[HSE06-D3//r2SCAN+rVV10] AlHMe2 adsorbed on Si(100)-(2×1), with one H on each dimer atom, intact molecule, surface coverage 0.85 nm^-2 (remark: not checked against measurements; counts from the monomer, though the vapour can be largely dimers; at best metastable, as a reacted form is lower in r2SCAN+rVV10): E_ads (negative for stable adsorption) = -0.91 eV